DFT-PBEsol run on Mg4SeTe3 (Cm), +3% biaxial strain in the (001) plane finished: energy relative to the unstrained cell = 7.061 meV/atom, mean in-plane stress, positive in tension = 1.189 GPa
PET-OMat-S (machine-learned potential) run on Ti3W2Al11 (P4mm), -2.4% uniaxial strain along [110], other dimensions held finished: energy relative to the unstrained cell = 7.968 meV/atom, uniaxial stress, positive in tension = -7.111 GPa
PET-OMAD-S (machine-learned potential) run on Re2VS4Se2, sheet, +4% biaxial strain in its plane finished: energy relative to the unstrained cell = 30.82 meV/atom, mean in-plane stress, positive in tension = 4.032 N/m
SevenNet-0 (machine-learned potential) run on Pt8GeSi7 (Pm), -1.5% biaxial strain in the (100) plane finished: energy relative to the unstrained cell = 2.577 meV/atom, mean in-plane stress, positive in tension = -1.707 GPa
MS2 run on SiGe (P-6m2), -0.5% biaxial strain in the (10-10) plane finished: energy relative to the unstrained cell = 0.731 meV/atom, mean in-plane stress, positive in tension = -1.029 GPa
DFT-PBEsol run on Ge5SiN8 (I-4), +2.4% biaxial strain in the (001) plane, other dimensions held finished: energy relative to the unstrained cell = 16.76 meV/atom, mean in-plane stress, positive in tension = 10.06 GPa
PET-OMAD-S (machine-learned potential) run on Ti3ZrSi3Ge (Pm), +1.5% biaxial strain in the (010) plane, other dimensions held finished: energy relative to the unstrained cell = 6.698 meV/atom, mean in-plane stress, positive in tension = 4.460 GPa
rVV10 run on Pt3S4Se2 (P-3m1), -1.5% biaxial strain in the (0001) plane finished: energy relative to the unstrained cell = 5.021 meV/atom, mean in-plane stress, positive in tension = -2.657 GPa
DFT-PBEsol run on Tl2Cs2BrCl5 (I4mm), -2.4% uniaxial strain along [100] finished: energy relative to the unstrained cell = 0.938 meV/atom, uniaxial stress, positive in tension = -0.343 GPa
MACE-MPA-0 (machine-learned potential) run on ScPb2TaO6 (Pmm2), +2% uniaxial strain along [001], other dimensions held finished: energy relative to the unstrained cell = 1.511 meV/atom, uniaxial stress, positive in tension = 1.579 GPa
MACE-MPA-0 (machine-learned potential) run on SnSiGe2 (P3m1), -3% uniaxial strain along [1-100] finished: energy relative to the unstrained cell = 5.308 meV/atom, uniaxial stress, positive in tension = -2.235 GPa
PET-MAD-S 1.6 (machine-learned potential) run on Ga4Br7 (R-3m), +1.5% biaxial strain in the (0001) plane, other dimensions held finished: energy relative to the unstrained cell = 1.539 meV/atom, mean in-plane stress, positive in tension = 0.473 GPa
DFT-PBEsol run on chalcopyrite AgInS2 (I-42d), +2% biaxial strain in the (110) plane finished: energy relative to the unstrained cell = 4.889 meV/atom, mean in-plane stress, positive in tension = 1.768 GPa
DFT (LDA) run on BiCoO3 (bismuth cobaltate) (R3c), -2% biaxial strain in the (0001) plane finished: energy relative to the unstrained cell = 9.790 meV/atom, mean in-plane stress, positive in tension = -7.258 GPa
PET-OMAD-S (machine-learned potential) run on cubic strontium titanium trioxide, +0.5% biaxial strain in the (001) plane finished: energy relative to the unstrained cell = 0.665 meV/atom, mean in-plane stress, positive in tension = 1.790 GPa
DFT-PBEsol run on ReMo2S3Se3, two-dimensional (2D) nanosheet, +0.75% biaxial strain in its plane finished: energy relative to the unstrained cell = 0.144 meV/atom, mean in-plane stress, positive in tension = 0.524 N/m
PBE+D3(BJ) run on GaIn5Se5S (P3m1), +3% uniaxial strain along [1-100] finished: energy relative to the unstrained cell = 4.331 meV/atom, uniaxial stress, positive in tension = 1.657 GPa
DFT-PBEsol run on Zn4S2SeTe (P3m1), +3% uniaxial strain along [0001] finished: energy relative to the unstrained cell = 6.268 meV/atom, uniaxial stress, positive in tension = 3.245 GPa
Stillinger-Weber (force field) run on Zn3CdS4 (P3m1), +6.75% shear strain between [0001] and [11-20] finished: energy relative to the unstrained cell = 8.266 meV/atom, shear stress = 1.960 GPa
DFT-PBE run on Co3IrSi4 (R3), +1.5% shear strain between [0001] and [1-100] finished: energy relative to the unstrained cell = 0.770 meV/atom, shear stress = 1.433 GPa
Stillinger-Weber (force field) run on CdZnSSe (Pmm2), -0.8% biaxial strain in the (001) plane finished: energy relative to the unstrained cell = 1.038 meV/atom, mean in-plane stress, positive in tension = -0.880 GPa
GFN1-xTB (tight binding) run on WSeS (tungsten sulfide selenide) (Cm), -1% biaxial strain in the (001) plane finished: energy relative to the unstrained cell = 2.526 meV/atom, mean in-plane stress, positive in tension = -2.303 GPa
PET-MAD-S 1.6 (machine-learned potential) run on GaAlO3 (R3c), +0.5% biaxial strain in the (0001) plane finished: energy relative to the unstrained cell = 0.778 meV/atom, mean in-plane stress, positive in tension = 2.685 GPa
DFT-PBEsol run on tetragonal perovskite strontium tin oxide, +1.5% biaxial strain in the (100) plane finished: energy relative to the unstrained cell = 4.848 meV/atom, mean in-plane stress, positive in tension = 4.035 GPa
DFT-PBE run on C15 Ir2La, -1.5% biaxial strain in the (001) plane finished: energy relative to the unstrained cell = 6.454 meV/atom, mean in-plane stress, positive in tension = -3.547 GPa
PET-MAD-S 1.6 (machine-learned potential) run on alpha-LiFeO2-type lithium indate, +2.4% biaxial strain in the (001) plane finished: energy relative to the unstrained cell = 8.246 meV/atom, mean in-plane stress, positive in tension = 4.856 GPa
SevenNet-0 (machine-learned potential) run on γ-TaNO, -1% uniaxial strain along [010] finished: energy relative to the unstrained cell = 1.010 meV/atom, uniaxial stress, positive in tension = -2.325 GPa
GFN1-xTB (tight binding) run on GeSi4C5 (I-4m2), +2.4% uniaxial strain along [110] finished: energy relative to the unstrained cell = 4.894 meV/atom, uniaxial stress, positive in tension = 5.786 GPa
PET-MAD-S 1.6 (machine-learned potential) run on ilmenite cadmium metastannate (R-3), +1.5% biaxial strain in the (11-20) plane finished: energy relative to the unstrained cell = 3.836 meV/atom, mean in-plane stress, positive in tension = 3.104 GPa
PET-OMat-S (machine-learned potential) run on PtCoFe6 (P4/mmm), +0.8% biaxial strain in the (100) plane finished: energy relative to the unstrained cell = 1.520 meV/atom, mean in-plane stress, positive in tension = 2.418 GPa
DFT-PBEsol run on SnMg2GeO6 (R3), -1.6% uniaxial strain along [1-100] finished: energy relative to the unstrained cell = 2.288 meV/atom, uniaxial stress, positive in tension = -4.146 GPa
PET-OMat-S (machine-learned potential) run on anatase titanium(IV) oxide, -1% biaxial strain in the (001) plane finished: energy relative to the unstrained cell = 2.050 meV/atom, mean in-plane stress, positive in tension = -2.727 GPa